First-principles data

Compound	Space group	Case	Theory	Remark	Result
low quartz (SiO$_{2}$)	-	vanadium-for-silicon substitution, charge -1, spin 1, about C2 symmetry, nucleus: Si with 4 O at 1.61 to 1.62 Å, 4.39 Å from the atom with the most spin, mean of 2 alike	r2SCAN on HSE06 geometries	the isotropic part lacks core polarization	²⁹Si isotropic hf coupling (A$_{xx}$ + A$_{yy}$ + A$_{zz}$)/3 -0.24 MHz; anisotropic ²⁹Si hyperfine constant b (A∥ = a + 2b) -0.18 MHz
cubic Al$_{3}$Sc	Pm$\bar{3}$m, no. 221	freestanding 1.02-nm-thick (100)-oriented thin film, 5 atomic layers, both faces Al-terminated, with 6 Cl atoms/nm² adsorbed in an ordered layer on the top face, 300 K, current along [011]	PBEsol on rescaled r2SCAN geometries	not checked against measurements	G$_{ball}$/W (ΔE$_{F}$ = -0.2 eV) 6.31 G₀/nm; G$_{ball}$/W (ΔE$_{F}$ = -0.1 eV) 5.65 G₀/nm; G$_{ball}$/W (ΔE$_{F}$ = +0.1 eV) 6.25 G₀/nm; G$_{ball}$/W (ΔE$_{F}$ = +0.2 eV) 6.78 G₀/nm
(11$\bar{2}$0) 180° domain wall in wurtzite MgS	-	the armchair inversion boundary	HSE06 on r2SCAN+rVV10 geometries	not checked against measurements	domain wall energy 89.4 mJ/m²; domain-wall sideways-motion barrier per unit area (entire wall advancing one step) 101.6 mJ/m²
distorted cubic TaN(100) without adsorbates	-	surface Ta atom (bonded to 5 N, and to C of the adsorbate; 0.7 Å below the adsorbate-free surface's top heavy atom) beside reacted hexafluorobutadiene (split into C4F2 (on N and Ta) and 4 × F (on Ta)), coverage 0.65 per nm²	r2SCAN+rVV10	the thin slab distorts; the surface is metastable, as it has a lower form; other products may be lower	shortest Ta–N bond length 2.21 Å; maximum Ta–N bond length 2.28 Å; tantalum–carbon bond distance to the adsorbate 2.13 Å
Cl–Si(100)(2×1) with one Si–Cl bond per dimer atom	-	surface Si atom (bonded to Cl and 2 Si, and to O of the adsorbate; 1.9 Å below the adsorbate-free surface's top heavy atom) beside reacted HCOOH (inserted into a surface Si-Si bond), coverage 0.85 per nm²	r2SCAN+rVV10	other products may be lower	bonded Si–Cl distance 2.05 Å; shortest Si–Si bond length 2.33 Å; largest bonded Si–Si distance 2.36 Å; silicon–oxygen bond distance to the adsorbate 1.65 Å
wurtzite AlN	P63mc	Mg on Al's site next to a vacancy of Al, in its lowest form at each charge	DFT (r2SCAN)	the pair may not be bound; not checked against measurements	algebraically smallest eigenvalue of P$_{ij}$, the elastic dipole tensor, in the -2 charge state with E$_{F}$ at the valence-band edge (positive if the crystal expands) -4.2 eV; intermediate principal value of the elastic dipole tensor (positive = expansive) for charge state -2, Fermi level at the VBM 19.7 eV; maximum eigenvalue of the elastic dipole tensor P$_{ij}$ for q = -2 and E$_{F}$ = E$_{VBM}$ (positive = expansive) 23.5 eV
amorphous Ga-Zn oxide (Ga:Zn = 1:1)	-	Zn atom (bonded to 4 O; 2.62 Å from the defect) at an O vacancy (charge +2; the missing O was bonded to 1 Ga and 3 Zn; nearest metals Ga at 2.5 Å, Zn at 2.6 Å, Zn at 2.7 Å, Zn at 2.8 Å and Ga at 3.6 Å)	LAK on r2SCAN geometries	such values missed their lab check; a learned potential made the glass; includes a lasting rearrangement of the glass	⁶⁷Zn NQCC (C_Q) -20.0 MHz
gaseous SiCl4(NHMe2)⁻	-	doublet, anion of: tetrachloro(dimethylamine)silicon	ωB97X-D3(BJ)	-	Si Hirshfeld charge 0.17 e; minimum Hirshfeld atomic charge q(Cl) -0.37 e; maximum Cl partial atomic charge (Hirshfeld) -0.23 e; Hirshfeld charge on the dimethylamine ligand 0.04 e; spin population (Hirshfeld) of the silicon atom 0.47; minimum Cl atomic spin population (Hirshfeld) 0.01
Si vacancy near the pseudomorphic Si$_{0.5}$Ge$_{0.5}$/Si(001) interface	-	3.5 Å into the Si0.5Ge0.5 from interface 1, at a site bonded to 2 Ge + 2 Si	TASK	one site in one model; the same calculation in HSE06 missed its lab check	Hubbard U of the defect level, U_eff, with q = -1 as the middle charge state 0.02 eV
LaPd2Sb2	P4/nmm	r2SCAN structure	LAK	-	specific Sharvin conductance, (001) plane 0.264 ×10¹⁵ S/m²; specific Sharvin conductance, (100) plane 0.389 ×10¹⁵ S/m²; specific Sharvin conductance, (110) plane 0.374 ×10¹⁵ S/m²; specific Sharvin conductance, (101) plane 0.382 ×10¹⁵ S/m²; specific Sharvin conductance, (111) plane 0.369 ×10¹⁵ S/m²
Ru(0001) bearing 4.0 terrace Cl per nm²	-	etch step *RuO3 + *Cl → RuO3Cl(g) (the Ru is an adatom, and takes Cl from the terrace), 1.01 nm² cell	r2SCAN+rVV10	not checked against measurements; a structure isn't fully relaxed	reaction energy to the most stable adsorbed product state found 0.67 eV
reaction SiH2I2* → SiHI2* + H* on Si-terminated ZrSi2(021) (axes c < a < b)	-	-	optB88-vdW//rev-vdW-DF2	the same calculation in rev-vdW-DF2 missed its lab check; no saddle, as the path falls straight to the products; further bonds break past the saddle	E$_{a}$ along the proposed path (from the adsorbed reactant) 0.13 eV; highest energy on the proposed pathway, relative to the vapor-phase reactant -0.60 eV
reaction C2* → 2 C* on Si-terminated MnP-type RhSi(011) (axes b < a < c)	-	-	optB88-vdW//rev-vdW-DF2	not checked against measurements	ΔE of reaction with adsorbates at infinite separation 1.32 eV
gas-phase reaction TaF5(OMe2) → TaF5 + Me2O	-	-	a collision-limit estimate on ωB97M(2)//PBE0-D3(BJ)	not checked against measurements	log10 of an upper bound on the high-pressure rate constant in s⁻¹ at 200 °C 5.4; log10 of an upper bound on the high-pressure rate constant in s⁻¹ at 300 °C 7.5; log10 of an upper bound on the high-pressure rate constant in s⁻¹ at 400 °C 9.0
RuCpEt(CO)2 adsorbed on Co(0001), with a full layer of H in fcc hollows	-	coverage 1.19 per nm², intact	r2SCAN+rVV10	-	shortest nonbonded H···Co distance between adsorbate H and surface Co 2.83 Å; largest change in Ru-C bond length on adsorption 0.022 Å
isolated neutral Te–Cs atom pair	-	lowest electronic state found, relative to the separate atoms	scalar-relativistic ωB97M-V	not checked against measurements	interatomic potential at 1.4 Å 79.13 eV; interatomic potential at 1.5 Å 56.14 eV; interatomic potential at 1.6 Å 39.63 eV; interatomic potential at 1.8 Å 19.69 eV; interatomic potential at 2 Å 9.355 eV; interatomic potential at 2.2 Å 3.707 eV
WOCl$_{2}$* on Si-terminated t-WSi$_{2}$(112)	-	-	RPBE//rev-vdW-DF2	the same calculation in rev-vdW-DF2 missed its lab check; may be bound too weakly, as this method favours another spin; some starts fell apart, so it may be short-lived	adsorption energy (negative values indicate binding) -2.61 eV; energy of formation from W(s), HCl(g), H$_{2}$O(g) and H$_{2}$(g) -1.53 eV
pristine Ir(111)	-	Cl atom (in Cl3Ge; bonded to Ge, and to Ir of the surface; one of 2 alike) of reacted GeCl4 (split into Cl3Ge (on Ir) and Cl (on Ir)), coverage 0.98 per nm²	r2SCAN on r2SCAN+rVV10 geometries	other products may be lower	initial-state Bader charge of Cl (no core hole) -0.47 e; Bader charge on core-ionised Cl, counting the hole's positive charge 0.02 e; Bader electrons gained by the adsorbate upon core-hole creation (overestimates the charge transfer) 0.65
t-phase Hf$_{0.5}$Zr$_{0.5}$O$_{2}$ (P42/nmc) with 6.25% Be (cation-site basis) and 3.12% compensating O vacancies (O-site basis)	-	stress-free, one quasi-random Hf15Zr15Be2O62 cell	DFT (r2SCAN)	the same calculation in r2SCAN+rVV10 missed its lab check; the tetragonal cell is distorted, and is tetragonal only on average; functionals disagree widely	mean static dielectric constant at fixed strain 24.9; minimum principal value of the static relative permittivity tensor at fixed strain 18.2; median principal value of the static relative permittivity tensor, constant strain 26.2; maximum principal static dielectric constant, strain-clamped 30.2
gaseous TaF4(OMe2)	-	name: (dimethyl ether)tetrafluorotantalum	ωB97M-V//ωB97X-D3(BJ)	not checked against measurements	IP_ad 6.29 eV
bare a-InGaZnO$_{4}$	-	C atom (in C10H30N5Ta; bonded to 3 H and N; one of 10 alike) of reacted Ta(NMe2)5 (split into C8H24N4Ta (on Ga and O) and C2H6N (on Ga)), coverage 0.86 per nm²	r2SCAN+rVV10	one small patch, and a learned potential made the glass; other products may be lower	shortest C–H bond length 1.09 Å; maximum C–H bond length 1.10 Å; bonded C–N distance 1.46 Å; vertical offset Δz from the highest non-H atom of the pre-adsorption surface 1.1 Å
a shorted capacitor of tetragonal (P4mm) PbTiO3 (001) between SrO-ended SrRuO3(001) electrodes	-	13 cation planes thick, ending in TiO2, cubic perovskite SrRuO3 strained to fit the film, abrupt single-domain model, polarity named as it started	LDA on r2SCAN+rVV10 geometries	the same calculation in HSE06 missed its lab check; the film lost most of its polarization as it relaxed; sensitive to spin; a band edge may be pinned at the Fermi level	n-type Schottky barrier with polarisation pointing away from the interface 0.71 eV; n-type Schottky barrier with polarisation pointing towards the interface 0.23 eV; p-type Schottky barrier with polarisation pointing away from the interface 0.75 eV; hole barrier Φ$_{h}$ at the interface with positive bound polarization charge 1.23 eV
3C-SiC	F-43m	vacancy of C next to a vacancy of Si, 3C polytype, charge -1, spin 1/2, about Cs symmetry, nucleus: Si with 4 C at 1.83 to 1.91 Å, 1.83 Å from the atom with the most spin	hybrid DFT (HSE06)	-	∫(ρ↑ − ρ↓) dV over the atom's Voronoi cell 0.006 electrons; PAW-sphere s spin population of the atom -0.003 electrons; PAW-sphere p spin population of the atom -0.008 electrons; d-projected spin magnetization within the atom's PAW sphere 0.010 electrons
isolated neutral K–Se atom pair	-	lowest electronic state found, relative to the separate atoms	scalar-relativistic ωB97M-V	not checked against measurements	interatomic potential at 1.8 Å 4.714 eV; interatomic potential at 2 Å 1.098 eV; interatomic potential at 2.2 Å -0.827 eV; interatomic potential at 2.4 Å -1.783 eV
the (20-23)[1-210] symmetric tilt grain boundary in hcp Os	-	-	LAK + Landauer transport	the same calculation in r2SCAN missed its lab check	ASR (area-specific resistance) 0.803 fΩ m²; R̄ 52.5 %; conductance per area from the Landauer formula 0.6540 ×10¹⁵ S/m²
Ge-H bond breaking in Ge(OH)$_{3}$-H (etchant: HF, solvent: water)	-	3 further explicit waters, etchant at 1 mol/L, associative path	ωB97M-V/SMD//B3LYP-D4	this method missed its lab check; ωB97M-V's barriers for Ge and SiGe are far above those from measured etch rates	electronic part (gas phase) of the Gibbs activation barrier at 25 °C 41.7 kJ/mol; continuum solvation contribution to the Gibbs energy of activation at 25 °C 25.3 kJ/mol; contribution of the zero-point energy change to the free energy of activation at 25 °C 4.7 kJ/mol; thermal enthalpy contribution to ΔG‡ at 25 °C -0.5 kJ/mol; entropy correction (-TΔS) to the Gibbs activation energy at 25 °C 50.2 kJ/mol
2-atom Rh cluster on a single sheet of h-BN	-	lowest form found, unreacted with the surface	rev-vdW-DF2	the same calculation in r2SCAN+rVV10 missed its lab check	E$_{b}$ = [n E$_{adatom}$/slab − E$_{cluster}$/slab − (n − 1) E$_{slab}$]/n 0.92 eV; single-atom removal energy, referenced to an isolated adatom on the surface 1.84 eV; formation energy per atom relative to the bulk metal 3.83 eV; average binding energy per atom of the supported cluster, free-atom reference (positive = bound) 2.28 eV
O vacancy near the a-HfO$_{2}$/monolayer-WSe$_{2}$ interface	-	1.5 Å into the amorphous HfO2 from interface 2, at a site bonded to 3 Hf	HSE06+D3(BJ)	one site in one model; one charge is only metastable; a nearby site is lower; a lower state of another sort isn't counted; a lower structure may be missing; this method missed its lab check; includes rebonding	vertical level above valence band of monolayer WSe2 (charge +1 to +2) 0.51 eV; E$_{relax}$ after vertical transition (+1 → +2) 1.30 eV; ΔQ between the relaxed geometries of charge states +2 and +1 13.7 amu^½ Å
bare α-Al2O3(0001)	-	recoil ejection of Al from the surface, kick along the outward normal to the Al atom, which has 3 Al-O bonds to the surface and is outermost, 1.37 nm² cell at 0 K	PBEsol on r2SCAN geometries	not checked against measurements	rigid dissociation energy for loss of neutral Al (no atoms relaxed) 14.70 eV
CaTiO$_{3}$ perovskite with 2 La on Ca sites and 1 calcium vacancy per 8 f.u.	-	lowest arrangement found, stress-free, space group Pmm2	r2SCAN+rVV10	not checked against measurements	mean lanthanum–ligand distance 2.589 Å; shortest La bond length 2.503 Å; La-site ECoN 10.1; maximum La displacement from the ideal position 0.22 Å; mean calcium–ligand distance 2.462 Å; shortest Ca bond length 2.309 Å
removal of CO from gaseous W(CO)$_{4}$(N$_{2}$) to leave W(CO)$_{3}$(N$_{2}$)	-	-	ωB97M-V//ωB97X-D3(BJ)	not checked against measurements	BDE at 0 K 1.81 eV
a-Ga$_{2}$O$_{3}$	-	O atom (bonded to 3 Ga; 2.32 Å from the defect) at interstitial H (charge +1; as a hydroxyl; nearest metals Ga at 2.3 Å, Ga at 2.4 Å, Ga at 2.5 Å, Ga at 2.7 Å and Ga at 3.1 Å)	DFT (r2SCAN)	not checked against measurements; a learned potential made the glass; without the cell's charged background, about 0.2 eV higher per unit of positive charge; with the core hole its sign may differ	initial-state ΔBE(O 1s) vs. the O mean in the defect-free film 0.43 eV; initial-state ΔBE(O 1s) vs. the same atom without the defect -0.11 eV